According to DFT (PBE), Si substituting for Bi in beta-Ti$_4$Bi$_2$O$_{11}$ (1 in 4) has an energy of substitution of -0.73 eV.
At the PBE+D3(BJ) level, Mo$_3$WS$_5$Se$_3$ (space group Pm, monoclinic) shows an atomic volume of 18.3 Å³/atom.
At the DFT (PBE) level, a neutral Sc interstitial in Pb2ScTaO6 (space group Amm2) (30-atom cell) shows a maximum change in position of a host atom of 2.586 angstrom.
At the DFT (PBEsol) level, PbSnZr$_2$Sr$_2$Ba$_2$O$_{12}$ (space group P$\bar{4}$m2, tetragonal) shows a calculated density of 6.616 g/cm^3, an average nearest-neighbour interatomic distance of 2.232 angstrom, a unit cell dimension a of 5.875 angstrom, a c of 8.365 angstrom, a mean interatomic distance between tin and its 6 nearest neighbouring atoms of 2.058 angstrom and a mean interatomic distance between lead and its 6 nearest neighbouring atoms of 2.124 angstrom.
At the MACE-MPA-0 (machine-learned potential) level, MnCrTe$_2$ (space group P$\bar{3}$m1, trigonal) (remark: doubtful: it relaxed to a cell whose proportions differ from the given one's by over 8%) shows a ΔE$_f$ of -0.11 eV atom⁻¹.
According to r2SCAN meta-GGA, a (11$\bar{2}$0) slab of TiZrN$_2$ (space group R$\bar{3}$m, rhombohedral) (9.3 Å film) has an electron work function of 2.58 eV.
According to DFT (PBE), a neutral Te antisite on the Pt site in moncheite (PtTe$_2$) (27-atom cell) has an average outward movement of the atoms coordinating the defect site of 0.270 angstrom and a maximum change in position of a host atom of 0.271 angstrom.
At the PBE0@PBE level, C substituting for N (site 5 of 8) in Si$_5$GeN$_8$ (space group Cc, monoclinic) (1 in 16) shows a calculated largest energy gap near the Fermi level of 2.871 eV, a calculated energy separation between the highest filled and lowest empty states of 2.848 eV, a total magnetization of the cell of 1 μ_B and a largest atomic spin magnetic moment of 0.238 μ_B.
At the PW91 level, a (1 1 0) slab of c-BN (6.4 Å film) shows a VBM depth below vacuum of 6.59 eV.
According to DFT (PBEsol), a neutral Ta vacancy defect in Ta$_3$SiC$_4$ (space group P$\bar{4}$3m, cubic) (32-atom cell) has an average outward movement of the atoms coordinating the defect site of 0.204 angstrom and a maximum change in position of a host atom of 0.210 angstrom.
According to HSE06 hybrid DFT, a neutral Zn antisite on the Ge site in lithium niobate-type ZnGeO$_3$ (40-atom cell) has a calculated largest energy gap near the Fermi level of 3.192 eV, a calculated energy separation between the highest filled and lowest empty states of 0.280 eV, a total magnetization of the cell of 1.997 μ_B and a largest atomic spin magnetic moment of 0.186 μ_B.
At the DFT (PBEsol) level, a (0 1 0) slab of GaIn$_2$Sb$_2$As (space group Cm, monoclinic) (4.5 Å film) shows an EA of 3.64 eV.
At the AM05 level, Nb substituting for W in MoWGe$_2$Si$_2$ (space group P4mm, tetragonal) (1 in 4) shows a DOS near E$_F$ (about ±0.4 eV) of 0.240 states/eV per atom.
According to DFT (PBE), a neutral K vacancy in KYPt2P2 (space group Pmm2) (24-atom cell) has a DOS near E$_F$ (about ±0.4 eV) of 0.458 states/eV per atom.
According to HSE06@PBE, a (1 0 0) slab of AgLi$_2$Sb (space group Cmcm, orthorhombic) (4.0 Å film) (remark: doubtful: the step to a band edge, which was taken from another method's bands, may not hold here) has an EA of 2.73 eV.
According to r2SCAN meta-GGA, InBNSb (space group R3m) has an atomic volume of 17.3 Å³/atom.
According to DFT (PBE), a two-dimensional (2D) nanosheet of Sn$_2$Pb$_2$S$_3$O has an EA of 2.55 eV.
According to vdW-DF-C09, a (1 0 0) slab of Cs$_2$FI (space group P4/mbm, tetragonal) (8.7 Å film) has a VBM depth below vacuum of 3.09 eV.
At the r2SCAN meta-GGA level, Nb$_3$TaN$_4$ (space group C2, monoclinic) shows a mean interatomic distance between niobium and its 6 nearest neighbouring atoms of 2.236 angstrom and a mean interatomic distance between tantalum and its 6 nearest neighbouring atoms of 2.226 angstrom.
According to HSE06@PBE, a sheet of MoSSe (space group Cm) (1 layer) has a VBM depth below vacuum of 5.68 eV.
At the r2SCAN meta-GGA level, Sn$_2$S$_3$Se (space group P1, triclinic) shows a low-frequency dielectric constant of 8.8.
Experiment gives SiO2 (phase not stated) a mean surface energy of 0.307 J/m² (silica). According to DFT (PBE), a (0 0 1) slab of low cristobalite (SiO$_2$) (8.8 Å film) (remark: doubtful: it includes the strain energy of another functional's geometry) has a surface energy per unit area of 1.91 J/m².
According to DFT (PBEsol), a neutral Cd antisite on the Hg site in SnHgCdS$_4$ (space group I$\bar{4}$, tetragonal) (35-atom cell) has an average outward movement of the atoms coordinating the defect site of -0.030 angstrom and a maximum change in position of a host atom of 0.032 angstrom.
In the lab, ZrO2 (monoclinic, P21/c) shows a mean surface energy of 3.4 J/m² (surface enthalpy, anhydrous surface, averaged over facets, calorimetry on nanoparticles). At the DFT (PBE) level, a (0 0 1) slab of anatase-type ZrO$_2$ (space group I4$_1$/amd, tetragonal) (8.1 Å film) shows a surface energy per unit area of 1.09 J/m².
According to DFT (PBE), a (1 0 0) slab of CaCO (space group I4mm, tetragonal) (3.6 Å film) has a DOS near E$_F$ (about ±0.2 eV) of 0.312 states/eV per atom.
At the DFT (PBE) level, a (1 1 0) slab of Cd$_3$SSe$_2$ (space group Cmc2$_1$, orthorhombic) (4.2 Å film) shows an EA of 3.80 eV.
At the DFT (PBE) level, ZrTi (space group C2/m) shows a DOS near E$_F$ (about ±0.4 eV) of 1.348 states/eV per atom, an isotropically averaged Drude plasma energy of 3.626 eV, an orientation-averaged ρλ product of 12.05 10⁻¹⁶ Ω m² and a mixing energy relative to Zr and Ti in the P63/mmc structure of 54.57 meV atom⁻¹.
At the DFT (PBEsol) level, Cl substituting for N in delta′-NbN (1 in 18) shows a unit cell dimension a of 2.981 angstrom, a c of 5.568 angstrom, a mean dopant-site bond length (CN = 6) of 2.349 angstrom and a volume change per atom of 2.750 %.
According to HSE06@PBE, a (110)-oriented film of SrS (about 8 Å thick) has an EA of 1.68 eV.
At the PBE+D3(BJ) level, a two-dimensional (2D) nanosheet of TiZnO$_2$Cl$_2$ (space group Pmm2, orthorhombic) (2 layers) (remark: doubtful) shows an EA of 5.28 eV.
At the DFT (PBEsol) level, SnCdSeTe (space group R3m, rhombohedral) shows an atomic volume of 26.4 Å³/atom.
At the PBE+D3(BJ) level, the (110) surface of cubic BAs (space group F-43m) (16.9 Å film) (remark: doubtful: it includes the strain energy of another functional's geometry) shows a surface energy per unit area of 1.91 J/m².